Crystal  Space group  Case  Theory  Remark  Result
Q³ α-cristobalite SiO$_{2}$(101) surface (4.9 SiOH nm⁻²)  -  band of the Hf-O stretch of O bonded to C and Hf (the lower in wavenumber of 2 such; one mode per cell) at the reacting site after the step O-H* + Hf(OEt)4 → O-Hf(OEt)3* + EtOH, 1.6 nm² supercell  PBEsol  not checked against measurements; the product may have lower forms  infrared intensity I$_{⊥}$ (per cell, field perpendicular to the surface plane) 9.6 km/mol
(111) surface of iridium with 25% of its fcc hollows occupied by oxygen in a 2×2 superstructure  -  Al atom (bonded to 3 N, and to O of the surface) of intact adsorbed Al(NMe2)3, adsorbed at an areal density of 0.98/nm²  r2SCAN+rVV10  -  length of the Al–N bond 1.85 Å; length of the Al-O bond to the substrate 1.79 Å; height relative to the topmost heavy atom of the surface before adsorption 1.9 Å
Ge-doped AlAs (F-43m, 3.4×10²⁰ cm⁻³, 1.56% of As sites substituted)  -  periodically doped with neutral impurities, r2SCAN cell parameters from before doping, excluding SOC  TASK on r2SCAN geometries  not checked against measurements; its carriers are neither clearly free nor bound  change in CBM energy due to doping, with the host atom cores as reference 0.020 eV; CBM spectral weight 100 %; Ge share of the CB edge 0.5 %; spin splitting at the bottom of the conduction band (E$_{minority}$ − E$_{majority}$) 0.001 eV
a single B adatom on bare tetragonal W2N(001), of the β-Mo2N type  -  -  rev-vdW-DF2  not checked against measurements; the adatom is metastable, as it's lower once it enters or rearranges the surface; the surface is metastable, as it has a lower form  adsorption energy relative to the free atom (negative = bound) -6.987 eV
OH⁻-induced splitting of the Si–N bond of the water-solvated silicon nitride cluster Si(NH$_{2}$)$_{3}$-NH$_{2}$  -  2 additional explicit water molecules, 1 M etchant, associative mechanism  ωB97M-V/SMD//B3LYP-D4  this method missed its lab check; the change with temperature is unreliable; ωB97M-V's Si-N barriers are far below those from measured etch rates  Gibbs energy of activation at 80 °C taken as the largest increase from the reactants or any preceding minimum 81.4 kJ mol⁻¹; log₁₀(k$_{TST}$/s⁻¹) per bond (80 °C, [etchant] = 1 M) 0.8
hydroxylated MgO(111), with 13.1 bridging OH per nm²  -  N atom (bonded to 2 C and Hf; accepting an H bond from O; one of 3 alike) of intact adsorbed Hf(NMe2)4, coverage 1.09 per nm²  r2SCAN on r2SCAN+rVV10 geometries  -  Bader atomic charge q(N) in the electronic ground state -1.28 e; Bader atomic charge q(N) in the core-hole final state, hole charge counted -1.20 e; change in adsorbate Bader electron population from the ground state to the core-hole state (overestimates electron transfer) 0.12; spread of the N 1s initial-state shifts across like atoms (highest minus lowest) 0.18 eV
Mo (molybdenum)  Im$\bar{3}$m  F-N pair (F off-centre on a vacant Mo site and interstitial N), supercell: 108 sites, separation: 2.51 Å, shared host neighbors: none, Mo neighbors: 5 for F, 5 for N  r2SCAN  -  closest N-Mo contact 2.02 Å
aqueous cleavage of the Si-O bond of the silicon oxynitride cluster model Si(NH$_{2}$)$_{2}$(OH)-OSiH$_{3}$ by OH⁻ with N(CH$_{3}$)$_{4}$⁺  -  microsolvated by 3 additional H2O, c(preassociated etchant) = 1 mol/L, associative path  PBE0-D3(BJ)/SMD//B3LYP-D4  this method missed its lab check; the change with temperature is unreliable  log10 of the pseudo-first-order Eyring rate constant per bond in s⁻¹ at 80 °C and 1 mol/L preassociated etchant 4.3
hydrogen-terminated InN(0001) surface  -  reaction B(C2H5)3(g) + H* → B(C2H5)2* + C2H6(g) (exchange with a surface group; the molecule's C atom bonds to the surface group's H atom, and the rest of the molecule stays on the surface) at a surface In atom, H coverage of 3/4 monolayer, surface supercell of 1.30 nm²  r2SCAN+rVV10  -  d(C–H) at the TS (bond formed) 1.40 Å; transition-state interatomic distance of the B–C bond broken in the reaction 1.86 Å; transition-state interatomic distance of the In–H bond broken in the reaction 2.28 Å; lower bound on ν‡ (imaginary mode, absolute value) 810 1/cm
elementary step CH$_{3}$C* → CH$_{2}$C* + H* at the Co/Si-terminated (110) surface of CoSi$_{2}$  -  -  r2SCAN+rVV10//rev-vdW-DF2  the same calculation in rev-vdW-DF2 missed its lab check  activation energy from the adsorbed reactant 0.99 eV
wurtzite aluminum nitride  -  ($\mathrm{Hf_{Al}}$ + $\mathrm{Mg_{Al}}$) complex, charge +1, spin 1/2, about Cs symmetry, nucleus: Al with 4 N at 1.87 to 1.91 Å, 1.91 Å from the atom with the most spin  r2SCAN on HSE06 geometries  -  ²⁷Al quadrupolar coupling constant 4.95 MHz; local spin population from Voronoi analysis -0.004 electrons
hydroxyl-covered m-HfO$_{2}$($\bar{1}$11) with terminal OH at 2.3/nm², bridging OH at 2.3/nm² and H$_{2}$O at 2.3/nm²  -  C atom (bonded to 2 H, O and C) of intact adsorbed EtOH, adsorbed at an areal density of 0.76/nm²  PBEsol ΔSCF on r2SCAN+rVV10 geometries  its lab check passed, but had no case like this  C 1s binding energy (referenced to the vacuum level of the adsorbate-free surface, calibrated to one measured line) 291.88 eV
[VF$_{2}$(OH)$_{2}$(H$_{2}$O)$_{2}$]⁻ dissolved in water  -  triplet state, octahedral geometry  ωB97M-V/SMD//B3LYP-D4 with 12 explicit outer waters  -  total intrinsic atomic orbital (IAO) charge on the outer waters -0.30 e
P* on Al-terminated Al$_{3}$Ti(110)  -  phosphorus in the energetically favored site, area density 1.4 nm⁻²  rev-vdW-DF2  this method missed its lab check on pure metals  ΔE_P = E(P*) + (3/2) E(H$_{2}$, gas) − E(*) − E(PH$_{3}$, gas) -1.05 eV
SiHCl$_{3}$* → SiCl$_{3}$* + H* step on Si-terminated NiSi$_{2}$(111) at a CH$_{2}$CHCH$_{2}$ precoverage of 5.2 nm⁻²  -  1.15 nm² surface supercell  harmonic transition-state theory on optB88-vdW//rev-vdW-DF2  the same calculation in rev-vdW-DF2 missed its lab check on clean surfaces' barriers; the surface itself rearranges; the layer has a lower arrangement that the search missed; the search may have missed a lower arrangement of the layer; no saddle was found on the path; may be too fast, as any rise to the separated fragments isn't counted  log10 k$_{fwd}$ (s⁻¹) at 200 °C 4.1; log10 k$_{fwd}$ (s⁻¹) at 300 °C 5.8; log10 k$_{fwd}$ (s⁻¹) at 400 °C 7.0
a-In–Ga–Zn–O with cation ratio In:Ga:Zn = 2:3:1  -  O atom (bonded to 1 In, 2 Ga and 1 Zn; 3.41 Å from the defect) at interstitial H (charge +1; as a hydroxyl; nearest metals Zn at 2.5 Å, In at 2.7 Å, Zn at 2.7 Å, In at 2.8 Å and Ga at 3.1 Å)  LAK on r2SCAN geometries  such values missed their lab check; a learned potential made the glass; includes a lasting rearrangement of the glass  NQCC C_Q for ¹⁷O -2.85 MHz